Within HISS, the O interstitial near the SiO₂/Si(001) interface (model 2) (1.5 Å into the Si from interface 1, bonded to 2 Si at charge 0) (remark: one site in one model; shallow levels aren't counted) is found to have a stable charge across the gap of Si of 0.00 e. Cleavage through a sheet of P on Fe sites in the (100) plane of Fe (Im-3m) (3.22 P per nm² or 1 per 4 primitive cells of the plane, neutral cell, cut between atomic planes 1.39 Å apart) was studied in GGA-PBEsol, where its traction (at a rigid opening of 2.2 Å) equals 8.41 GPa. Within DD-PBE0 on HSE06 geometries, the complex formed by Zr replacing Si and Hf replacing Si in low quartz (silicon(IV) oxide) (charge -1, spin 1/2, about C1 symmetry, nucleus: Hf with 4 O at 1.92 to 1.95 Å, part of the defect, 3.06 Å from the atom with the most spin) (remark: a lower, rearranged state exists) is found to have a net spin on the atom (in its Voronoi cell) of 0.217 electrons. An O atom (neighbours Ga at 1.84 Å (which has 4 O), Ga at 1.99 Å (4 O), Ga at 2.03 Å (5 O)) in amorphous Ga₂O₃ (a-Ga₂O₃) (melt-quench model no. 5, without defects, 1 eV smearing, energy calibration from the experimental ZnO peak position) was studied in r2SCAN with a full core hole (remark: such values missed their lab check; a learned potential made the glass), where its onset of the O K-edge absorption (where the cross-section reaches 0.25 Mb) equals 532.21 eV, its centroid of the O K-edge absorption (over 528 to 548 eV) equals 538.44 eV, its peak energy of the O K-edge absorption (1st of 2 peaks) equals 533.8 eV and its peak energy of the O K-edge absorption (2nd of 2 peaks) equals 538.8 eV. The band of the antisymmetric C-H stretch of CH3 bonded to Si (6 modes per cell) at the reacting site after the step N-H* + SiMe3(NMe2) → N-SiMe3* + HNMe2 on amorphous Si₃N₄ with 4.3 NH₂/nm² and 4.3 NH/nm² (lateral cell size 1.2 nm²) was studied in rev-vdW-DF2 (remark: not checked against measurements; one small patch, and a learned potential made the glass; the product may have lower forms), where its infrared intensity (per cell, field normal to the surface) equals 32 km/mol. A (111) slab of magnesium monoxide (Fm3̄m) (one face of a slab cut with steps, 17.0 Å thick, lateral cell 5.93 by 5.93 Å, included angle 60°, uppermost Mg on that face) was studied in r²SCAN (remark: may depend on the slab's thickness), where its Bader charge equals 1.63 e and its shortest Mg-O distance equals 1.877 Å. C on Si's site next to C on Si's site in 3C-SiC (F-43m) (3C polytype, charge +1, Cs symmetry, local vibrational mode: the 4th highest of 5, in a phonon gap) was studied in r²SCAN (remark: its lab check passed, but had no case like this), where its isotope shift of the harmonic wavenumber (¹³C in place of ¹²C at both of the defect's C) equals -3.9 cm-1. C replacing Be in wurtzite beryllium monoxide (1E20 defects/cm3 of charge -2, C shifted off its lattice site (interstitial-like, adjacent vacancy), phonon scattering by carriers not included) was studied in r2SCAN + T-matrix and Boltzmann transport (remark: this method missed its lab check on dopants that give free carriers; the defect's scattering is probably a little low), where its lattice thermal conductivity at 300 K (perpendicular to c) equals 121 W/(m K) and its lattice thermal conductivity at 300 K (along c) equals 122 W/(m K).